Calculated properties

Within DFT (PBE), a nanosheet of ordered Hf0.5Ti0.25Zr0.25Se1.75Te0.25 (remark: doubtful: it includes the strain energy of another functional's geometry) is found to have an alloy formation energy referenced to the corresponding Hf3ZrSe7Te and Ti3ZrSe7Te sheets of 8.390 meV/atom.